Computed values

## ThPt3 (Pm-3m)
SevenNet-0 (machine-learned potential) results
formation enthalpy: -1.07 eV atom⁻¹

## SnGe7C4 (Cm)
MACE-MPA-0 (machine-learned potential) results
formation enthalpy: 0.51 eV atom⁻¹

## InB3N4 (P3m1)
PET-MAD-S 1.6 (machine-learned potential) results
formation enthalpy: -0.38 eV atom⁻¹

## Sc2BC2 (I4/mmm)
revTPSS results
formation enthalpy: -0.70 eV atom⁻¹

## PbSO4 (Pmn21)
GGA-PBE results
formation enthalpy: -1.46 eV atom⁻¹
measured: PbSO4 (Pnma): formation enthalpy = -1.5864 eV/atom (single crystal, 298 K)

## NaLaTi2O6 (P4/mmm)
r2SCAN+rVV10 results
remark: doubtful: it includes the strain energy of another functional's geometry
formation enthalpy: -3.42 eV atom⁻¹

## SrCaBi (I4/mmm)
GGA-PBE results
formation enthalpy: -0.68 eV atom⁻¹

## SrMg2CO (P3m1)
GGA-PBE results
remark: doubtful: it includes the strain energy of another functional's geometry
formation enthalpy: -0.60 eV atom⁻¹

## Pd2Ni2GeSi3 (Pm)
LDA results
formation enthalpy: -0.52 eV atom⁻¹

## VAl2F9 (Cmcm)
PBE+U results
formation enthalpy: -3.65 eV atom⁻¹

## Y2ScAlO6 (P-6m2)
rSCAN results
remark: doubtful: it includes the strain energy of another functional's geometry
formation enthalpy: -3.75 eV atom⁻¹

## CoPdSi2 (P21)
optB86b-vdW results
remark: doubtful: it includes the strain energy of another functional's geometry
formation enthalpy: -0.40 eV atom⁻¹